- BaSn4Sb2 (space group R-3m, #166): r2SCAN+rVV10 real part of the dielectric function at 633 nm -7.3, imaginary part of the dielectric function at 633 nm 32
- Mg4Ag15Ga (space group P4/mmm, #123): r²SCAN real part of the dielectric function at 633 nm -15, imaginary part of the dielectric function at 633 nm 3.4
- Sr2Ni2Zn3 (space group C2/m): r²SCAN real part of the dielectric function at 633 nm -5.2, imaginary part of the dielectric function at 633 nm 13
- HfMnCo4 (space group F-43m, #216): r²SCAN real part of the dielectric function at 633 nm -5.4, imaginary part of the dielectric function at 633 nm 26
- HfZr2NbO (space group P4/mmm, #123): r²SCAN real part of the dielectric function at 633 nm -4.7, imaginary part of the dielectric function at 633 nm 24
- Ta2Nb10InSn3 (space group Pmmm, #47): r²SCAN real part of the dielectric function at 633 nm 0.53, imaginary part of the dielectric function at 633 nm 26
- Pd3GaBi2 (space group Cmc21, #36): r²SCAN real part of the dielectric function at 633 nm -9.1, imaginary part of the dielectric function at 633 nm 20
- Ca2PtGa (space group R3m, #160): r2SCAN+rVV10 real part of the dielectric function at 633 nm -7.0, imaginary part of the dielectric function at 633 nm 7.0